Q: What does RPBE on r2SCAN geometries give for 1/3[$\bar{1}$$\bar{1}$23](11$\bar{2}$2) slip in Sc (P6$_3$/mmc) (remark: not checked against measurements)?
A: The unstable stacking fault energy γ$_{usf}$ with relaxation only normal to the slip plane is 811 mJ/m².